DFT results

Compound & Symmetry & Functional & Remark & Formation energy [eV/atom] \\
\hline
Pb$_{2}$Sn$_{2}$Se$_{3}$Te & No. 38 & hybrid DFT (HSE06) & doubtful: it includes the strain energy of another functional's geometry & -0.5 \\
Rb$_{2}$HCl & No. 123 & DFT (PBEsol) & - & -1.1 \\
Fe6AlGaSi4 & P6/mmm, #191 & DFT (PBEsol) & - & -0.4 \\
Hf$_{3}$ZrSe$_{7}$Te & No. 156 & DFT-LDA & doubtful: it includes the strain energy of another functional's geometry & -1.3 \\